DFT results

When inward hopping of H at the Mo (111) facet (weakest-bound H_ads of 5 per cell (9.7 atoms nm⁻²), starting in the first 2.15 Å below the surface and ending 2.15–4.3 Å below it, both at minimum-energy sites, coadsorbates staying on the surface) is calculated with rev-vdW-DF2 (remark: not checked against measurements), the overall barrier (without zero-point energy) is 0.18 eV, the zero-point correction to the barrier is -0.04 eV and the rate prefactor (300 °C) is 1.1e+13 s⁻¹. When the reaction O-GaEt2* + OH → O-GaEt(OH)* + Et (ligand's substitution by a radical; following O-H* + GaEt3 → O-GaEt2* + C2H6; the grafted Ga is bonded to one O and one OH of the surface) on hydroxyl-terminated β-Ga2O3(010), 5.8 terminal OH and 5.8 bridging OH per nm² (A = 1.37 nm² per surface cell) is calculated with HSE06-D3(BJ)//r2SCAN+rVV10 (remark: not checked against measurements; no saddle was found; the path ends above the lowest product, and the step's own rise may be far lower), the overall barrier (largest rise from any state to a later one, desorption included) is 0.37 eV.